Calculated properties

According to DFT-HSE06, Cl_C–B_Si in 4H-silicon carbide in No. 186 (4H polytype, charge +1, spin 1/2, on the hexagonal site of C and the quasi-cubic site of Si, about C1 symmetry, nucleus: Cl with 3 Si at 2.20 to 2.48 Å and 1 B at 2.36 Å, part of the defect, 2.48 Å from the atom with the most spin) has a spin-up minus spin-down electron count in the atom's Voronoi cell of 0.020 electrons, a l = 0 projected spin population in the atom's PAW sphere of 0.006 electrons, a l = 1 component of the spin population in the atom's PAW sphere of 0.005 electrons and a d-orbital spin population in the atom's PAW sphere of 0.002 electrons. According to DFT-HSE06, V_O–Si_Hf in hafnium oxide in No. 29 (charge +1, spin 1/2, on the O site with 4 Hf at a mean 2.18 Å, about C1 symmetry, nucleus: Hf with 6 O at 2.05 to 2.24 Å, 3.37 Å from the atom with the most spin) (remark: the electron may be partly the host's own) has a spin-up minus spin-down electron count in the atom's Voronoi cell of 0.150 electrons, a l = 0 projected spin population in the atom's PAW sphere of 0.001 electrons, a l = 1 component of the spin population in the atom's PAW sphere of 0.004 electrons and a d-orbital spin population in the atom's PAW sphere of 0.077 electrons. At the r2SCAN on HSE06 geometries level, Sn_Si–Au_Si in silicon (charge 0, spin 1/2, about Cs symmetry, nucleus: Si with 4 Si at 2.36 to 2.37 Å, 3.82 Å from the atom with the most spin, mean of 2 alike) shows a spin-up minus spin-down electron count in the atom's Voronoi cell of 0.019 electrons. According to PBEsol on HSE06 geometries, Y_Al–B_Al in aluminum nitride (charge +1, spin 1/2, about Cs symmetry, nucleus: Al with 4 N at 1.85 to 1.91 Å, 1.91 Å from the atom with the most spin, mean of 2 alike) has a spin-up minus spin-down electron count in the atom's Voronoi cell of 0.002 electrons. According to r2SCAN on HSE06 geometries, F_O–C_Al in sapphire (alumina) (charge +1, spin 1/2, about C1 symmetry, nucleus: C with 3 O at 1.39 to 1.40 Å, part of the defect and with the most spin) has a spin-up minus spin-down electron count in the atom's Voronoi cell of 0.686 electrons. At the r2SCAN on HSE06 geometries level, Pt on Hf's site in HfZrO4 in Pc (polar orthorhombic phase, Hf and Zr in alternate (001) planes, charge +1, spin 1/2, about C1 symmetry, nucleus: Pt with 6 O at 1.92 to 2.06 Å, part of the defect, 1.92 Å from the atom with the most spin) shows a spin-up minus spin-down electron count in the atom's Voronoi cell of 0.323 electrons. According to r2SCAN on HSE06 geometries, F_i–Li_Zn in IGZO in No. 10 (Ga and Zn ordered in rows, charge -1, spin 1/2, about C1 symmetry, nucleus: In with 6 O at 2.14 to 2.23 Å, 5.04 Å from the atom with the most spin) has a spin-up minus spin-down electron count in the atom's Voronoi cell of 0.000 electrons. At the r2SCAN on HSE06 geometries level, the Cd_Ge defect in germanium (at the measured lattice, charge -1, spin 1/2, about Cs symmetry, nucleus: Ge with 3 Ge at 2.42 to 2.43 Å and 1 Cd at 2.51 Å, 4.15 Å from the atom with the most spin) (remark: probably depends on the cell's size; sensitive to the k-mesh) shows a spin-up minus spin-down electron count in the atom's Voronoi cell of 0.004 electrons. At the PBEsol on HSE06 geometries level, Sc_Ga–Fe_Ga in gallium nitride (charge +1, spin 2, about C1 symmetry, nucleus: Sc with 4 N at 2.04 to 2.13 Å, part of the defect, 3.2 Å from the atom with the most spin) shows a spin-up minus spin-down electron count in the atom's Voronoi cell of 0.013 electrons. At the DFT-HSE06 level, the Co_Sn defect in rutile tin dioxide (charge 0, spin 1/2, about D2h symmetry, nucleus: Sn with 6 O at 2.06 to 2.07 Å, 5.74 Å from the atom with the most spin, mean of 8 alike) shows a spin-up minus spin-down electron count in the atom's Voronoi cell of 0.000 electrons. At the DD-PBE0 on HSE06 geometries level, V_In–Zr_In in bixbyite indium oxide in No. 206 (charge -1, spin 1/2, on the In site with 6 O at a mean 2.18 Å and the In site with 6 O at a mean 2.19 Å, about C1 symmetry, nucleus: Zr with 6 O at 1.97 to 2.26 Å, part of the defect, 5.37 Å from the atom with the most spin) (remark: this charge is never the stable one) shows a spin-up minus spin-down electron count in the atom's Voronoi cell of 0.000 electrons. At the PBEsol on HSE06 geometries level, Nb_Zr–La_Zr in monoclinic zirconia (charge -1, spin 1/2, about C1 symmetry, nucleus: Zr with 7 O at 2.06 to 2.27 Å, 3.4 Å from the atom with the most spin) shows a spin-up minus spin-down electron count in the atom's Voronoi cell of 0.014 electrons. At the DD-PBE0 on HSE06 geometries level, H_i–N_P in indium phosphide (charge 0, spin 1/2, about C3v symmetry, nucleus: P with 4 In at 2.55 to 2.56 Å, 6.34 Å from the atom with the most spin, mean of 3 alike) shows a spin-up minus spin-down electron count in the atom's Voronoi cell of 0.017 electrons. At the DFT-HSE06 level, H_i–N_O in cubic yttrium oxide in No. 206 (charge -1, spin 1/2, about C1 symmetry, nucleus: Y with 5 O at 2.24 to 2.39 Å, 1 N at 2.43 Å and 1 H at 2.53 Å, with the most spin) (remark: this charge is never the stable one) shows a spin-up minus spin-down electron count in the atom's Voronoi cell of 0.160 electrons, a l = 0 projected spin population in the atom's PAW sphere of 0.007 electrons, a l = 1 component of the spin population in the atom's PAW sphere of 0.027 electrons, a d-orbital spin population in the atom's PAW sphere of 0.071 electrons and a f-orbital spin population in the atom's PAW sphere of 0.004 electrons. At the DD-PBE0 on HSE06 geometries level, the Cr_La defect in A-lanthanum oxide (charge -2, spin 5/2, about C1 symmetry, nucleus: La with 8 O at 2.35 to 2.92 Å, 5.52 Å from the atom with the most spin) (remark: this charge is never the stable one; the ground state is unsure) shows a spin-up minus spin-down electron count in the atom's Voronoi cell of 0.004 electrons. At the r2SCAN on HSE06 geometries level, Al on Si's site next to N on O's site in HfSiO4 in I41/amd (charge +3, spin 1/2, about C1 symmetry, nucleus: Hf with 8 O at 2.07 to 2.64 Å, 3.44 Å from the atom with the most spin) shows a spin-up minus spin-down electron count in the atom's Voronoi cell of 0.013 electrons. At the PBEsol on HSE06 geometries level, C on N's site next to Mg on Si's site in β-Si3N4 in P63/m (charge 0, spin 1/2, on the N site with 3 Si at a mean 1.73 Å, about C1 symmetry, nucleus: Si with 4 N at 1.71 to 1.89 Å, 2.68 Å from the atom with the most spin) shows a spin-up minus spin-down electron count in the atom's Voronoi cell of 0.011 electrons. According to r2SCAN on HSE06 geometries, S_C–B_C in diamond (carbon) (charge 0, spin 1/2, about Cs symmetry, nucleus: C with 3 C at 1.50 to 1.55 Å and 1 S at 1.70 Å, 1.7 Å from the atom with the most spin, mean of 2 alike) has a spin-up minus spin-down electron count in the atom's Voronoi cell of 0.095 electrons. At the PBEsol on HSE06 geometries level, S_As–Ga_As in gallium arsenide (charge 0, spin 1/2, about C1 symmetry, nucleus: Ga with 4 Ga at 2.37 to 2.52 Å, part of the defect and with the most spin) (remark: sensitive to the k-mesh) shows a spin-up minus spin-down electron count in the atom's Voronoi cell of 0.186 electrons. According to DD-PBE0 on HSE06 geometries, Si on Ga's site next to a vacancy of P in zinc-blende GaP in F-43m (charge +1, spin 1/2, about Cs symmetry, nucleus: Ga with 4 P at 2.35 to 2.39 Å, 3.9 Å from the atom with the most spin) (remark: this charge is never the stable one) has a spin-up minus spin-down electron count in the atom's Voronoi cell of 0.020 electrons. At the DD-PBE0 on HSE06 geometries level, the Os_Ti defect in tetragonal strontium titanate in No. 140 (charge -1, spin 1/2, about C4h symmetry, nucleus: Ti with 6 O at 1.85 to 2.02 Å, 3.87 Å from the atom with the most spin, mean of 2 alike) (remark: some of the distortion may be the host's own) shows a spin-up minus spin-down electron count in the atom's Voronoi cell of -0.021 electrons. According to DFT-HSE06, N_O–C_N in sinoite (disilicon dinitride oxide) (charge -1, spin 1/2, about C1 symmetry, nucleus: Si with 3 N at 1.62 to 1.76 Å and 1 C at 1.82 Å, 1.82 Å from the atom with the most spin) has a spin-up minus spin-down electron count in the atom's Voronoi cell of -0.001 electrons, a l = 0 projected spin population in the atom's PAW sphere of -0.003 electrons, a l = 1 component of the spin population in the atom's PAW sphere of -0.008 electrons and a d-orbital spin population in the atom's PAW sphere of 0.003 electrons. At the DFT-HSE06 level, S_O–Al_Si in alpha-quartz silica in No. 154 (charge +2, spin 1/2, about C1 symmetry, nucleus: Al with 4 O at 1.66 to 1.92 Å and 1 Si at 2.62 Å, part of the defect, 3.57 Å from the atom with the most spin) shows a spin-up minus spin-down electron count in the atom's Voronoi cell of 0.000 electrons.